[B3LYP-D4/C-PCM] second transition state in the aqueous cleavage of the Ti-N bond of Ti(OH)3-NH2 (a cluster model of the oxidised surface of a nitride of Ti) by HF with H3O⁺, 3 further explicit waters, etchant at 1 mol/L, its parts already together, a path on which the metal first binds the new group; at this point: Ti-N breaks and H transfer: Ti-N distance (bond to the leaving group) = 2.963 Å, magnitude of the imaginary frequency = 142 cm-1
[RPBE] lone Ru adatom on two epitaxial Rh monolayers strained to the in-plane lattice of the underlying Ir(111) (remark: not checked against measurements; functionals disagree on its spin; the added element's arrangement is assumed): hopping diffusion barrier in the easiest direction = 0.263 eV
[HSE06 on r²SCAN+rVV10 geometries] non-polar orthorhombic (Pbcn) Hf0.5Zr0.5O2 with Ce on 6.25% of the cation sites, clamped to the polar phase's (001) plane at -2% biaxial strain, in its own lowest orientation, one quasi-random Hf15Zr15Ce2O64 cell (remark: not checked against measurements): calculated band gap (counting any defect levels) = 4.20 eV
[HSE] threefold-coordinated Si with back bonds to one Ge, one O and one Si near the interface of HfO₂/SiO₂ on Si-strained Si₀.₇₅Ge₀.₂₅(001), 0.6 Å into the Si0.75Ge0.25 from interface 1, the upper (001) face of Si0.75Ge0.25 against SiO2, total charge 0, reaction: Si• + H2S → Si-SH + H (remark: one path at one site in one model; the released atom ends up bonded, not free; an end point may not be fully relaxed; not checked against measurements): energy of the initial state relative to the neutral dangling bond alone and H2S in the gas = 0.98 eV
[harmonic transition-state theory on optB88-vdW//rev-vdW-DF2] elementary step CHOH* → COH* + H* on the Al-terminated (110) surface of γ-TiAl (remark: the same calculation in rev-vdW-DF2 missed its lab check on barriers): log10 of the forward rate constant in s⁻¹ (200 °C) = 10.7, log10 of the forward rate constant in s⁻¹ (300 °C) = 11.2, log10 of the forward rate constant in s⁻¹ (400 °C) = 11.5, log10 of the backward rate constant in s⁻¹ (300 °C, per site at unit coverages) = 5.3
[B2GP-PLYP-D3(BJ)//ωB97X-D3(BJ)] gaseous ZnMe(CH2Ph), name: (benzyl)(methyl)zinc (remark: not checked against measurements): adiabatic ionization energy = 7.65 eV
[G0W0 from r²SCAN + r²SCAN relaxation energies] Al7 In1 N8 in Cm, bismuth substituting for aluminum, ordered compound, not a random alloy, Wyckoff site 2a, 4 × N at d_avg = 1.91 Å (remark: spin-orbit coupling matters here, and is left out; the host's gap may be too narrow; not converged with the cell's size; not checked against measurements): transition level above valence band (+2/+1) = 1.69 eV, transition level above valence band (+1/0) = 2.41 eV
[r²SCAN] H at the coincidence interface of Cu(111) with β-Si3N4(0001), substituting for Cu 0.2 Å from the interface plane, towards the Si3N4, one solute atom per 0.50 nm², matched at 9:1 surface cells, rotated by 0°, Si3N4 strained by -0.3% and -0.3% (remark: not checked against measurements; an idealized interface, with no sites tried inside the Si3N4; the solute relaxes over 1 Å off that site): segregation energy from an interstitial site in bulk Cu (negative if bound) = -0.33 eV
[r²SCAN+rVV10] β-Si3N4(0001) with 6.0 NH2 and 6.0 NH per nm², etch step (*N)2(*NH)Ge(NH2) + HF(g) → (*N)2(*NH)GeF + NH3(g) (HF replacing NH2; Ge in place of the reacting Si atom), 1.50 nm² cell: highest occupied level of the slab (before the step, relative to vacuum) = -4.27 eV, lowest unoccupied level of the slab (before the step, relative to vacuum) = -0.57 eV, highest occupied level of the slab (after the step, with any gaseous product gone, relative to vacuum) = -4.50 eV, lowest unoccupied level of the slab (after the step, with any gaseous product gone, relative to vacuum) = -0.60 eV
[r²SCAN+rVV10] yttrium-doped wurtzite Zn₀.₆₇Mg₀.₃₃O (12.5% of the cation sites) with 6.25% compensating cation vacancies, stress-free, one quasi-random Zn23Mg16Y6O48 cell, single domain (remark: this method missed its lab check): piezoelectric constant d33,f of a clamped film (along c) = 11.05 pm/V
[LAK on r²SCAN geometries] amorphous In-Ga-Zn oxide (In:Ga:Zn = 1:3:2), In atom (bonded to 5 O; 2.65 Å from the defect) at an O vacancy holding two H (charge +2; as one H on metal and a hydroxyl; the missing O was bonded to 2 In, 1 Ga and 1 Zn; nearest metals Ga at 1.7 Å, In at 2.2 Å, Zn at 2.6 Å, In at 2.7 Å and Ga at 3.7 Å) (remark: such values missed their lab check, which had only other elements; a learned potential made the glass): quadrupole coupling C_Q of ¹¹⁵In = -422 MHz
[ωB97M-V/SMD//B3LYP-D4] reaction of aqueous OH⁻ with SiH₂(SiH₃)-Br (a cluster model of Si after halogen etching) that breaks the Si-Br bond, 3 further explicit waters, etchant at 1 mol/L, direct path with no adduct (remark: this method missed its lab check): Gibbs energy of the reactant complex relative to the separated reactants (25 °C) = 30.7 kJ/mol, Gibbs energy of the product complex relative to the separated reactants (25 °C) = -101.3 kJ/mol